triclinic Pb$_{5}$Bi$_{4}$Sn$_{2}$Te$_{11}$Se$_{2}$ in P$\bar{1}$, temperature: 600, bands: hse06, doping: 19
functional: Boltzmann transport in two models of scattering (r2SCAN's bands fitted to HSE06's, with spin-orbit coupling)
two-signed Seebeck coefficient S (T = 600 K): -113 μV K⁻¹

HgSnS in P21/m
functional: Boltzmann transport in two models of scattering (r2SCAN's bands fitted to HSE06's, with spin-orbit coupling)
two-signed Seebeck coefficient S (T = 600 K): 61 μV K⁻¹

rhombohedral SnSb$_{2}$Te$_{4}$ in R$\bar{3}$m, temperature: 600, bands: hse06, doping: 19
functional: Boltzmann transport in two models of scattering (r2SCAN's bands fitted to HSE06's, with spin-orbit coupling)
two-signed Seebeck coefficient S (T = 600 K): 0.0 μV K⁻¹

rhombohedral ordered Sb$_{2}$Te$_{1.5}$Se$_{1.5}$ in R3m, temperature: 600, bands: hse06, doping: 20
functional: Boltzmann transport in two models of scattering (r2SCAN's bands fitted to HSE06's, with spin-orbit coupling)
two-signed Seebeck coefficient S (T = 600 K): -17 μV K⁻¹

orthorhombic ScWB$_{4}$ in Cmmm, temperature: 600, bands: hse06, doping: 20
functional: Boltzmann transport in two models of scattering (r2SCAN's bands fitted to HSE06's, with spin-orbit coupling)
two-signed Seebeck coefficient S (T = 600 K): -38 μV K⁻¹

hexagonal GeSb$_{2}$Te$_{4}$ in R$\bar{3}$m, temperature: 600, bands: hse06, doping: 20
functional: Boltzmann transport in two models of scattering (r2SCAN's bands fitted to HSE06's, with spin-orbit coupling)
two-signed Seebeck coefficient S (T = 600 K): -41 μV K⁻¹

rhombohedral ordered RuGe$_{0.4375}$Si$_{0.5625}$ in R3, temperature: 600, bands: hse06, doping: 19
functional: Boltzmann transport in two models of scattering (r2SCAN's bands fitted to HSE06's, with spin-orbit coupling)
two-signed Seebeck coefficient S (T = 600 K): -63 μV K⁻¹